{"formula": "Ag3NbSe4", "sg": "P-43m", "xc": "r2SCAN meta-GGA", "minimum swap energy ΔE_swap over pairs of unlike atoms [eV]": 2.85}
{"formula": "CaMgGe", "sg": "Pnma", "case": "(001) surface", "xc": "r2SCAN meta-GGA", "surface formation energy [J m⁻²]": 0.9}
{"formula": "monoclinic Mo₂TiC₂", "sg": "C2/c", "xc": "r²SCAN+rVV10", "bulk modulus K [GPa]": 250}
{"formula": "triclinic RuGa₁₁Se₃₀", "sg": "P1", "case": "(010) face", "xc": "r²SCAN+rVV10", "surface formation energy [J m⁻²]": 0.2}
{"formula": "orthorhombic Hf₄ScN₆", "sg": "Cmcm", "xc": "r2SCAN meta-GGA", "magnetic moment per atom [μB/atom]": 0.0}
{"formula": "tetragonal Ga₂MgSc₂", "sg": "P4/mbm", "xc": "r2SCAN meta-GGA", "formation energy [eV per atom]": -0.6}
{"formula": "ferroelectric LiNbO3", "sg": "R3c", "xc": "HSE06 hybrid DFT", "calculated band-gap energy [eV]": 5.0, "experiment": "optical gap = 3.81 eV (powder, direct allowed Tauc fit, UV-Visible Tauc plot)"}
{"formula": "Y4CuTe3", "sg": "Cmmm", "case": "(201) surface", "xc": "r2SCAN meta-GGA", "work function Φ [eV]": 3.2}
{"formula": "Cs2HfO3", "sg": "Cmcm", "xc": "TASK", "calculated TASK band gap indirectness (E_dir − E_g) [eV]": 0.00}
{"formula": "monoclinic IrW₁₅B₁₆", "sg": "C2", "xc": "r2SCAN meta-GGA", "bulk modulus K [GPa]": 351}
{"formula": "Cd5TeSe4", "sg": "P3m1", "xc": "r²SCAN with spin-orbit coupling", "VBM spin splitting (r2SCAN) [meV]": 0.000, "r2SCAN k-linear spin-splitting coefficient at the VBM [eV Å]": 0.00, "Rashba contribution to the spin texture at the valence band edge (r2SCAN) [%]": 0.00, "r²SCAN spin-splitting energy ΔE at the CBM [meV]": 0.000, "r2SCAN k-linear spin-splitting coefficient at the CBM [eV Å]": 0.01}
{"formula": "Ti3VGa2N2", "sg": "P3m1", "case": "(10-10) surface", "xc": "the study of adsorption in HSE06 (starting from r²SCAN's structures)", "remark": "on one of two sides that nearly tie", "E_ad of H using HSE06 [eV]": -0.55}